Computed values

1. hexagonal lanthanum(III) oxide, substitutional C on the La site, charge +3, spin 1, about C1 symmetry, nucleus: O with 4 La at 2.34 to 2.43 Å, 6.4 Å from the atom with the most spin: r2SCAN on HSE06 geometries (remark: a lower, rearranged state exists; not fully relaxed; in a test radical the isotropic part was over 25% off the all-electron value) a_iso(¹⁷O) -3.68 MHz, anisotropic part b of the ¹⁷O hyperfine interaction (A∥ = a_iso + 2b) -3.88 MHz
2. β-Ga2O3 in C2/m, N on O's site next to N on O's site, charge -1, spin 1/2, on the O site with 3 Ga at a mean 1.87 Å and the O site with 3 Ga at a mean 1.87 Å, about C2h symmetry, nucleus: O with 3 Ga at 1.84 to 1.95 Å, 3.15 Å from the atom with the most spin, mean of 2 alike: r2SCAN on HSE06 geometries (remark: this charge is never the stable one; in a test radical the isotropic part was over 25% off the all-electron value) a_iso(¹⁷O) -2.30 MHz, anisotropic part b of the ¹⁷O hyperfine interaction (A∥ = a_iso + 2b) -1.82 MHz
3. α-aluminium oxide in R-3c, complex of substitutional Ge on the Al site and interstitial H, charge +1, spin 1/2, about C1 symmetry, nucleus: O with 3 Al at 1.85 to 1.96 Å and 1 Ge at 2.14 Å, 2.14 Å from the atom with the most spin: HSE06 (remark: this charge is never the stable one) a_iso(¹⁷O) -69.2 MHz, anisotropic part b of the ¹⁷O hyperfine interaction (A∥ = a_iso + 2b) -14.0 MHz, CQ(¹⁷O) 2.34 MHz, asymmetry parameter η 0.51, N↑ − N↓ in the atom's Voronoi cell 0.085 electrons, integrated s spin density inside the atomic PAW sphere 0.008 electrons
4. monoclinic ZrO2 in P21/c, vacancy of O next to a vacancy of Zr, charge -3, spin 1/2, on the O site with 3 Zr at a mean 2.09 Å, about C1 symmetry, nucleus: O with 4 Zr at 2.13 to 2.31 Å, 5.55 Å from the atom with the most spin: r2SCAN on HSE06 geometries (remark: in a test radical the isotropic part was over 25% off the all-electron value) a_iso(¹⁷O) -5.50 MHz, anisotropic part b of the ¹⁷O hyperfine interaction (A∥ = a_iso + 2b) -0.98 MHz
5. monoclinic hafnium dioxide, complex of substitutional C on the O site and substitutional F on the O site, charge +2, spin 1/2, on the O site with 3 Hf at a mean 2.08 Å and the O site with 3 Hf at a mean 2.08 Å, about C1 symmetry, nucleus: O with 4 Hf at 2.09 to 2.23 Å, 2.68 Å from the atom with the most spin: DD-PBE0 on HSE06 geometries a_iso(¹⁷O) -5.63 MHz, anisotropic part b of the ¹⁷O hyperfine interaction (A∥ = a_iso + 2b) -2.12 MHz, CQ(¹⁷O) -0.91 MHz, N↑ − N↓ in the atom's Voronoi cell 0.015 electrons
6. alpha-quartz silicon dioxide, complex of substitutional Ga on the Si site and interstitial H, charge -1, spin 1/2, about C1 symmetry, nucleus: O with 1 Si at 1.57 Å and 1 Ga at 1.82 Å, 1.82 Å from the atom with the most spin: DD-PBE0 on HSE06 geometries (remark: this charge is never the stable one) a_iso(¹⁷O) -93.2 MHz, anisotropic part b of the ¹⁷O hyperfine interaction (A∥ = a_iso + 2b) -10.0 MHz, CQ(¹⁷O) -4.84 MHz, N↑ − N↓ in the atom's Voronoi cell 0.069 electrons
7. rutile TiO2 in P42/mnm, W on Ti's site, charge +1, spin 1/2, about D2h symmetry, nucleus: O with 3 Ti at 1.94 to 1.99 Å, 3.49 Å from the atom with the most spin, mean of 4 alike: HSE06 a_iso(¹⁷O) -0.34 MHz, anisotropic part b of the ¹⁷O hyperfine interaction (A∥ = a_iso + 2b) -0.20 MHz, CQ(¹⁷O) 1.66 MHz, asymmetry parameter η 0.87, N↑ − N↓ in the atom's Voronoi cell 0.000 electrons, PAW-sphere p spin population of the atom -0.001 electrons
8. IGZO (InGaZnO4) in P2/m, Zn antisite on the Ga site, Ga and Zn ordered in rows, charge 0, spin 1/2, about Cs symmetry, nucleus: O with 1 Ga at 1.94 Å and 3 In at 2.21 to 2.25 Å, 2.73 Å from the atom with the most spin: DD-PBE0 on HSE06 geometries a_iso(¹⁷O) -1.43 MHz, anisotropic part b of the ¹⁷O hyperfine interaction (A∥ = a_iso + 2b) -5.23 MHz, CQ(¹⁷O) -1.74 MHz, N↑ − N↓ in the atom's Voronoi cell 0.027 electrons
9. 4H-silicon carbide in P6_3mc, complex of substitutional B on the C site and substitutional O on the C site, 4H polytype, charge 0, spin 1/2, on the hexagonal site of C and the quasi-cubic site of C, about Cs symmetry, nucleus: O with 3 Si at 1.81 to 1.88 Å, part of the defect, 2.63 Å from the atom with the most spin: PBEsol on HSE06 geometries a_iso(¹⁷O) -170 MHz, anisotropic part b of the ¹⁷O hyperfine interaction (A∥ = a_iso + 2b) -8.76 MHz, CQ(¹⁷O) 5.62 MHz, N↑ − N↓ in the atom's Voronoi cell 0.101 electrons
10. HfSiO4 in I41/amd, P on Si's site, charge -2, spin 1/2, about C1 symmetry, nucleus: O with 2 Hf at 1.93 to 2.01 Å, 2.62 Å from the atom with the most spin: DD-PBE0 on HSE06 geometries (remark: this charge is never the stable one) a_iso(¹⁷O) -31.5 MHz, anisotropic part b of the ¹⁷O hyperfine interaction (A∥ = a_iso + 2b) -3.11 MHz, CQ(¹⁷O) 1.38 MHz, N↑ − N↓ in the atom's Voronoi cell 0.033 electrons
11. bixbyite indium sesquioxide, complex of substitutional Mg on the In site and an O-site vacancy, charge +2, spin 1/2, on the In site with 6 O at a mean 2.19 Å, about C1 symmetry, nucleus: O with 1 Mg at 2.03 Å and 3 In at 2.19 to 2.36 Å, 2.44 Å from the atom with the most spin: PBEsol on HSE06 geometries a_iso(¹⁷O) -26.6 MHz, anisotropic part b of the ¹⁷O hyperfine interaction (A∥ = a_iso + 2b) -48.1 MHz, CQ(¹⁷O) -4.55 MHz, N↑ − N↓ in the atom's Voronoi cell 0.313 electrons
12. magnesia (MgO), complex of a Mg-site vacancy and interstitial H, charge +1, spin 1, about Cs symmetry, nucleus: O with 5 Mg at 2.05 to 2.09 Å, 3.03 Å from the atom with the most spin, mean of 2 alike: HSE06 (remark: HSE06, which gave the structure, may spread the hole too far) a_iso(¹⁷O) -6.10 MHz, anisotropic part b of the ¹⁷O hyperfine interaction (A∥ = a_iso + 2b) -8.66 MHz, CQ(¹⁷O) -1.60 MHz, asymmetry parameter η 0.35, N↑ − N↓ in the atom's Voronoi cell 0.116 electrons, integrated s spin density inside the atomic PAW sphere 0.003 electrons
13. HZO (HfZrO4) in Pc, substitutional Fe on the Hf site, polar orthorhombic phase, Hf and Zr in alternate (001) planes, charge -1, spin 5/2, about C1 symmetry, nucleus: O with 1 Fe at 2.10 Å, 2 Zr at 2.13 to 2.29 Å and 1 Hf at 2.23 Å, 2.1 Å from the atom with the most spin: HSE06 a_iso(¹⁷O) -9.13 MHz, anisotropic part b of the ¹⁷O hyperfine interaction (A∥ = a_iso + 2b) -2.37 MHz, CQ(¹⁷O) 1.12 MHz, asymmetry parameter η 0.61, N↑ − N↓ in the atom's Voronoi cell 0.081 electrons, integrated s spin density inside the atomic PAW sphere 0.006 electrons
14. zinc(II) oxide (ZnO), substitutional Co on the Zn site, charge +1, spin 2, about Cs symmetry, nucleus: O with 4 Zn at 1.95 to 1.98 Å, 4.96 Å from the atom with the most spin, mean of 3 alike: PBEsol on HSE06 geometries (remark: not a gapped ground state in this method) a_iso(¹⁷O) -0.49 MHz, anisotropic part b of the ¹⁷O hyperfine interaction (A∥ = a_iso + 2b) -0.35 MHz, CQ(¹⁷O) -0.39 MHz, N↑ − N↓ in the atom's Voronoi cell 0.007 electrons
15. alpha-quartz germanium oxide in P3_121, substitutional B on the Ge site, charge +1, spin 1, about C1 symmetry, nucleus: O with 1 B at 1.56 Å and 1 Ge at 1.90 Å, with the most spin: DD-PBE0 on HSE06 geometries (remark: a lower, rearranged state exists) a_iso(¹⁷O) -32.0 MHz, anisotropic part b of the ¹⁷O hyperfine interaction (A∥ = a_iso + 2b) -67.2 MHz, N↑ − N↓ in the atom's Voronoi cell 0.911 electrons
16. cubic yttrium(III) oxide in Ia-3, Y-site vacancy, charge -2, spin 1/2, on the Y site with 6 O at a mean 2.28 Å, about C1 symmetry, nucleus: O with 3 Y at 2.15 to 2.20 Å, 3.2 Å from the atom with the most spin: PBEsol on HSE06 geometries (remark: this charge is never the stable one) a_iso(¹⁷O) -3.28 MHz, anisotropic part b of the ¹⁷O hyperfine interaction (A∥ = a_iso + 2b) -10.3 MHz, CQ(¹⁷O) -2.01 MHz, N↑ − N↓ in the atom's Voronoi cell 0.072 electrons